Computed values

the isolated Sb adatom on Os(0001) at an A step (square microfacet) was studied in transition-state theory on RPBE with r²SCAN+rVV10's prefactor (remark: the same calculation in r2SCAN+rVV10 missed its lab check on barriers), where its step-edge diffusion hop rate per path along the lower side of the step at 25 °C equals 24 s⁻¹, its step-edge diffusion hop rate per path along the lower side of the step at 100 °C equals 4200 s⁻¹, its step-edge diffusion hop rate per path along the lower side of the step at 250 °C equals 1.5e+06 s⁻¹ and its step-edge diffusion hop rate per path along the lower side of the step at 400 °C equals 3.9e+07 s⁻¹. V_Si close to the interface of Si grown pseudomorphically on Si0.75Ge0.25(001) (2.1 Å into the Si0.75Ge0.25 from interface 1, at a site bonded to 4 Si) was studied in HISS (remark: one site in one model; a nearby site is lower; a lower state of another sort isn't counted; the same calculation in HSE06 missed its lab check), where its U_eff (q = +1) equals 0.37 eV, its U_eff (q = 0) equals 0.29 eV and its U_eff (q = -1) equals 0.32 eV. Within r²SCAN on r²SCAN+rVV10 geometries, a surface Ir atom (bonded to 9 Ir, and to C of the adsorbate; 0.2 Å above the adsorbate-free surface's top heavy atom; one of 3 alike) beside intact adsorbed Co(CO)3(NO) on pristine iridium (111) substrate (coverage 0.98 per nm²) (remark: at best metastable, as a reacted form is lower) is found to have an Ir Bader charge (ground state) of 0.01 e and a q_Bader(Ir) with the core hole (hole charge included) of -0.14 e. A substitutional Tc dopant in diamond (carbon) (charge 0, spin 1/2, about D2d symmetry, nucleus: Tc with 12 C at 1.83 to 2.59 Å, part of the defect and with the most spin) was studied in PBEsol on HSE06 geometries (remark: transition-metal guests' couplings missed their lab check; the orbital term is left out, and may be large), where its isotropic hyperfine coupling constant a_iso of ⁹⁹Tc equals -118 MHz and its technetium-99 anisotropic hyperfine coupling b (A∥ = a + 2b) equals 116 MHz. Within rev-vdW-DF2//r²SCAN+rVV10, the reaction O-H* + O-Ti(OiPr)3* → (O)2Ti(OiPr)2* + iPrOH (later ligand exchange; following O-H* + Ti(OiPr)4 → O-Ti(OiPr)3* + iPrOH; the grafted Ti is bonded to two O and one OH of the surface) on (001) surface of monoclinic HfO2, hydroxylated with 7.6 bridging OH per nm² (1.06 nm² cell) (remark: r2SCAN+rVV10 missed its lab check on barriers) is found to have an activation energy of 0.73 eV and a barrier for the reverse step from an intermediate of 0.47 eV. the gas-phase dissociative ionization e⁻ + SiH3(SMe) → SiH3 + SMe⁺ (rearranged) + 2 e⁻ was studied in B2GP-PLYP-D3(BJ)//ωB97X-D3(BJ) (remark: not checked against measurements), where its 0 K thermochemical limit for the reaction equals 11.43 eV. The band of the antisymmetric deformation of CH3 bonded to Si (6 modes per cell) at the reacting site before the step O-SiMe3* + SiH2Cl2 → O-SiH2Cl* + SiMe3Cl (earlier: SiMe3(NMe2) binds at O-H and loses NMe2 as HNMe2) on hydroxylated α-cristobalite SiO2(101) (single silanols, 4.9 OH/nm²) (1.6 nm² cell) was studied in PBEsol (remark: such values missed their lab check in r2SCAN+rVV10), where its harmonic freq. (intensity-weighted avg.) equals 1388 1/cm. Within r²SCAN on r²SCAN+rVV10 geometries, an O atom (bonded to C, and to Ga of the surface) of intact adsorbed hexafluoroacetylacetone (enol) on clean GaN(10-10) (coverage 1.01 per nm²) (remark: at best metastable, as a reacted form is lower) is found to have an O Bader charge (ground state) of -1.21 e, a q_Bader(O) with the core hole (hole charge included) of -0.72 e and an extra electrons in the adsorbate's Bader volumes with the core hole relative to the ground state (overestimate of charge transfer) of 0.31. Within HISS, a complex of a C substitutional on Si and a Ge substitutional on Si in beta-silicon nitride (net spin 0 μB at charge 0 and 1 μB at charge -1, in a metastable form at charge 0) (remark: this method missed its lab check) is found to have a (-/0) charge transition level above the VBM of 4.51 eV and a (-/0) charge transition level below the CBM of 2.11 eV. the reaction Ni(iPr-amd)2* → Ni(CH3CH(CH3)NC(CH2)NCH(CH3)CH3)(iPr-amd)* + H* on Ni/Si-terminated NiSi(111) precovered with 3.9 I per nm² (1.54 nm² cell, iPr-amd: N,N'-diisopropylacetamidinate) was studied in rev-vdW-DF2 (remark: this method missed its lab check on clean surfaces' barriers; the barrier may be too high, as the path starts above the reactants' lowest state), where its activation energy (Ea) relative to the adsorbed reactant state equals 1.79 eV and its transition-state energy referenced to the vapor-phase reactant equals 0.36 eV. An O atom (bonded to 3 Al of the surface; one of 2 alike) of the adsorbed product of the step O2 → O* + O* (O2 dissociates at its O-O bond) on pristine aluminum (111) substrate (coverage 0.91 per nm²) was studied in r²SCAN on r²SCAN+rVV10 geometries (remark: the product may have lower forms), where its O Bader charge (ground state) equals -1.75 e, its q_Bader(O) with the core hole (hole charge included) equals -1.07 e and its extra electrons in the adsorbate's Bader volumes with the core hole relative to the ground state (overestimate of charge transfer) equals 0.33. Within one-shot HSE06 on r²SCAN+rVV10 orbitals and geometries, the 6-cation-layer rutile (P42/mnm) TiO2(110) slab in vacuum (2×1 cell, bare, doped with 1 Ca for Ti and 1 O vacancy per 38 Å² cell, dopants in the middle layers) (remark: not checked against measurements) is found to have a solution energy (taking up rock-salt CaO and giving off rutile TiO2) of 1.416 eV per Ca. a single Zr adatom on 1L-WS2 was studied in transition-state theory on PBEsol with r²SCAN+rVV10's prefactor (remark: the same calculation in r2SCAN+rVV10 missed its lab check on barriers; a closer site of lower spin may have been missed; the adatom is metastable, as it's lower once it enters or rearranges the surface), where its jump rate per path along the easiest diffusion direction at 25 °C equals 18 s⁻¹, its jump rate per path along the easiest diffusion direction at 100 °C equals 4300 s⁻¹, its jump rate per path along the easiest diffusion direction at 250 °C equals 2.1e+06 s⁻¹ and its jump rate per path along the easiest diffusion direction at 400 °C equals 6.7e+07 s⁻¹. A Mn substitutional on Si in 3C-silicon carbide [F-43m] (3C polytype, charge 0, spin 3/2, about Cs symmetry, nucleus: Si with 4 C at 1.88 to 1.89 Å, 3.09 Å from the atom with the most spin, mean of 2 alike, the lower in isotropic coupling's size of 2 such) was studied in PBEsol on HSE06 geometries, where its Voronoi spin population of the atom equals 0.016 electrons. Within HSE06 on r²SCAN geometries, an In atom (bonded to 5 O; to 6 O without the defect; 3.85 Å from the defect) at interstitial H (charge +1; as a hydroxyl; nearest metals Ga at 2.3 Å, Zn at 2.5 Å, Ga at 2.7 Å, In at 2.7 Å and Ga at 3.0 Å) in amorphous In-Ga-Zn oxide (In:Ga:Zn = 3:2:1) (remark: such values missed their lab check, which had only other elements; a learned potential made the glass) is found to have an indium-115 quadrupolar coupling C_Q of 150 MHz. Within BEEF-vdW on rescaled rev-vdW-DF2 geometries, a single Pd_Mo defect on a site 0.7 Å under the stepped (321) surface of Mo (remark: the same calculation in rev-vdW-DF2 missed its lab check on pure metals) is found to have a formation energy of substitutional Pd on the Mo site (referenced to the elemental solids) of -0.21 eV and a solute segregation energy (zero at the corresponding site 4.0 Å deep, negative where this site is more stable) of -1.09 eV. Within RPBE, Ta diffusion along the coincidence interface of Cu(111) with β-Si3N4(0001) (matched at 9:1 surface cells, rotated by 0°, Si3N4 strained by -0.3% and -0.3%) (remark: the same calculation in r2SCAN missed its lab check; an idealized interface) is found to have an activation energy Q for diffusion parallel to [-101], incl. any defect formation of 1.38 eV, an activation energy Q for diffusion parallel to [1-21], incl. any defect formation of 1.38 eV, a minimum activation energy over directions, referenced to bulk diffusion of -0.38 eV and a lowest grain-boundary diffusion activation energy relative to bulk, including the segregation energy of -1.15 eV. Within r²SCAN+rVV10, the reaction O-H* + GeF4 → O-GeF3* + HF (first ligand exchange) on hydroxylated α-Al2O3(0001), with 15.3 bridging OH per nm² (1.37 nm² cell) is found to have a d(Ge–O) of the new bond in the product of 1.70 angstrom. Within rev-vdW-DF2, atomic H on the Al-terminated θ-CuAl2(001) surface (1.4 H atoms/nm², most stable site) is found to have a lowest of the three vibrational frequencies of H (host atoms fixed) of 359 1/cm, a H vib. freq. (fixed host, 2nd highest of 3 modes) of 454 1/cm and a H vibrational frequency (highest of three modes, frozen lattice) of 1699 1/cm. Within rev-vdW-DF2, Al(C2H5)3 adsorbed on RuAl(110) exposing both Al and Ru atoms is found to have an intra-adsorbate C–H bond length of 1.14 angstrom. Within r²SCAN+rVV10, (001)-oriented polar orthorhombic ZrO2 (space group Pca2_1) between short-circuited titanium-terminated TiN(111) electrodes (8 cation planes thick, rock-salt TiN strained to fit the film, abrupt single-domain model, polarization counted from cubic fluorite, with 1/2 N added for each outermost cation at its top interface, polarized away from the top interface, at the interface that the polarization points toward) (remark: not checked against measurements; the film reconstructed here) is found to have a number of contacts from film O to electrode Ti, normalized by interface area of 22.5 per nm², a minimum O(film)–Ti(electrode) interatomic distance d_min of 2.01 angstrom, a mean contact distance d(O_film–Ti_electrode) of 2.15 angstrom, a number of contacts from film Zr to electrode Ti, normalized by interface area of 22.5 per nm², a minimum Zr(film)–Ti(electrode) interatomic distance d_min of 2.74 angstrom and a mean contact distance d(Zr_film–Ti_electrode) of 3.20 angstrom. Within LAK on r²SCAN+rVV10 geometries, γ-InSe (R3m) doped with P on 3.12% of the Se sites (5.3×10²⁰ cm⁻³) (bulk layered crystal, periodic array of neutral dopants, site beside 3 In (in its layer's lower half, along z), at the undoped r2SCAN+rVV10 lattice, site symmetry 3m, no spin-orbit coupling) (remark: not checked against measurements; another form is close in energy, and other methods may prefer it) is found to have a scattering potential of the dopant for valence band holes (product of cell volume and r.m.s. matrix element, wave vector change 0.52 Å⁻¹, 0.36 eV from the band edge) of 210 eV Å³. Within transition-state theory on HSE06-D3(BJ)//r²SCAN+rVV10 with a ωB97M-V cluster correction, the reaction Si-H* + WCl5 → Si-WCl4* + HCl (ligand exchange on a hydrogen-ended surface) on hydrogen-passivated Si(100)-2×1 surface with one H bonded to each dimer Si atom (1.18 nm² cell) (remark: not checked against measurements) is found to have a log_10 r for barrier crossing from the gas phase (r in s⁻¹ per unoccupied site, p = 1 Torr, T = 100 °C) of -2.4, a log_10 r for barrier crossing from the gas phase (r in s⁻¹ per unoccupied site, p = 1 Torr, T = 200 °C) of -1.9, a log_10 r for barrier crossing from the gas phase (r in s⁻¹ per unoccupied site, p = 1 Torr, T = 300 °C) of -1.5, a log_10 r for barrier crossing from the gas phase (r in s⁻¹ per unoccupied site, p = 1 Torr, T = 400 °C) of -1.2, a base-10 log of the elementary-step rate constant, in s⁻¹, from the adsorbed initial state at 100 °C of -1.6 and a base-10 log of the elementary-step rate constant, in s⁻¹, from the adsorbed initial state at 200 °C of 1.4. the reaction Ni(CH2CHCH2)2* → Ni(CH2CHCH2)(CH2CCH2)* + H* on Ni-terminated δ-Ni2Si(100) (axes b < a < c) precovered with 2.9 CH2CHCH2 per nm² (1.05 nm² cell) was studied in harmonic transition-state theory on r²SCAN+rVV10//rev-vdW-DF2 (remark: the same calculation in rev-vdW-DF2 missed its lab check on clean surfaces' barriers; the layer rearranges into a higher form than its reference, and a lower one may exist; may be too fast, as any rise to the separated fragments isn't counted), where its decadic logarithm of the forward rate coefficient in s⁻¹ at 200 °C equals 2.6, its decadic logarithm of the forward rate coefficient in s⁻¹ at 300 °C equals 4.3, its decadic logarithm of the forward rate coefficient in s⁻¹ at 400 °C equals 5.6 and its log10(reaction probability per collision from the gas) at 300 °C, site blocking by the layer ignored equals -5.1.